At the r2SCAN level, Cs$_2$SnPbSe$_6$ (space group P1) ((001) biaxial strain, ε = -1%) shows a longest Se bond length in the first coordination shell of 2.811 angstrom.
According to r2SCAN, Ge$_7$Se$_6$Te (space group C2/m) (pressure: 1.5 GPa) has a longest Se bond length in the first coordination shell of 2.871 angstrom and a relative volume change of -2.446 %.
At the HSE06 level, Sr$_5$N$_2$Se$_2$ (space group C2/m) ((001) biaxial strain, ε = -3%) shows a longest Se bond length in the first coordination shell of 3.221 angstrom and a strain perpendicular to the (001) plane of 2.270 %.
At the r2SCAN level, In$_2$Zr$_2$Se$_3$S$_3$ (space group Pm) ((001) biaxial strain, ε = +2%) shows a longest Se bond length in the first coordination shell of 2.822 angstrom and a strain perpendicular to the (001) plane of -0.501 %.
At the HSE06+D3 level, SeOH2 (space group Pca21) (at 4.5 GPa) shows a longest Se bond length in the first coordination shell of 1.481 angstrom and a relative volume change of -22.32 %.
At the r2SCAN+rVV10 level, RuSe$_4$ (space group C2/m) ((001) biaxial strain, ε = +1.5%) shows a longest Se bond length in the first coordination shell of 2.573 angstrom and a strain perpendicular to the (001) plane of -1.093 %.
According to HSE06, Cu$_2$MnSiS$_3$Se (space group Cm) (pressure: 7.5 GPa) has a longest Se bond length in the first coordination shell of 2.495 angstrom and a relative volume change of -8.138 %.
According to HSE06, Ag$_2$HgSiSe$_3$Te (space group Cm) ((010) biaxial strain, ε = -0.75%) has a longest Se bond length in the first coordination shell of 2.781 angstrom and a strain perpendicular to the (010) plane of 0.788 %.
According to HSE06, Pb6SSeTe4 (space group Cm) (under biaxial strain of -2% in the (100) plane) has a longest Se bond length in the first coordination shell of 3.325 angstrom and a strain perpendicular to the (100) plane of 0.829 %.
According to r2SCAN, TiSe (space group Pnma) (uniaxially strained by +1.6% along [001]) has a longest Se bond length in the first coordination shell of 2.828 angstrom and an average Poisson strain of -0.438 %.
At the r2SCAN+rVV10 level, C5RuSe5 (space group C2/c) (at 4 GPa) shows a longest Se bond length in the first coordination shell of 1.687 angstrom and a relative volume change of -20.30 %.
According to HSE06, Tl$_2$Cu$_2$ZrSe$_4$ (space group C2/m) ((001) biaxial strain, ε = -0.5%) has a longest Se bond length in the first coordination shell of 2.715 angstrom.
According to HSE06, TlCu3Se2 (space group C2/m) (-1.5% biaxial strain in the (001) plane) has a longest Se bond length in the first coordination shell of 2.731 angstrom and a strain perpendicular to the (001) plane of 1.948 %.
At the r2SCAN level, Al$_2$Se$_3$ (space group Pna2$_1$) (pressure: 6 GPa) shows a longest Se bond length in the first coordination shell of 2.761 angstrom and a relative volume change of -8.742 %.
According to r2SCAN+D3(BJ), NbMoWSSe$_5$ (space group Cm) ((001) biaxial strain, ε = +2.4%) has a longest Se bond length in the first coordination shell of 2.615 angstrom and a strain perpendicular to the (001) plane of -1.037 %.
At the HSE06 level, CuBSSe (space group Cc) ((100) biaxial strain, ε = +0.8%) shows a longest Se bond length in the first coordination shell of 2.083 angstrom and a strain perpendicular to the (100) plane of -0.487 %.
At the r2SCAN level, Cd$_2$Hg$_4$Se$_3$S$_3$ (space group P1) shows a longest Se bond length in the first coordination shell of 2.684 angstrom.
At the HSE06 level, Mg$_2$SnCdSe$_4$ (space group C2/m) ((010) biaxial strain, ε = +1.5%) shows a longest Se bond length in the first coordination shell of 2.983 angstrom and a strain perpendicular to the (010) plane of -1.137 %.
According to r2SCAN+D3(BJ), TaMo$_2$Se$_6$ (space group Cm) ((001) biaxial strain, ε = -0.8%) has a longest Se bond length in the first coordination shell of 2.576 angstrom and a strain perpendicular to the (001) plane of 0.427 %.
According to HSE06, CdZn$_4$Se$_3$Te$_2$ (space group Cm) ((001) biaxial strain, ε = +1.6%) has a longest Se bond length in the first coordination shell of 2.649 angstrom and a strain perpendicular to the (001) plane of -1.574 %.
According to HSE06, ordered MgSe$_{0.125}$Te$_{0.875}$ (space group Fmm2) ((100) biaxial strain, ε = +1.5%) has a longest Se bond length in the first coordination shell of 2.627 angstrom and a strain perpendicular to the (100) plane of -1.270 %.
According to HSE06, ordered SnSe$_{0.25}$S$_{0.75}$ (space group Pm) ((010) biaxial strain, ε = -1.2%) has a longest Se bond length in the first coordination shell of 3.274 angstrom.
At the PBEsol level, Pb$_2$Cd$_4$Se$_3$Te$_3$ (space group Cm) (pressure: 1.5 GPa) shows a longest Se bond length in the first coordination shell of 2.825 angstrom and a relative volume change of -4.627 %.
At the r2SCAN level, Cd$_6$SnS$_3$Se$_4$ (space group Cm) ((001) biaxial strain, ε = +2%) shows a longest Se bond length in the first coordination shell of 3.017 angstrom and a strain perpendicular to the (001) plane of -1.666 %.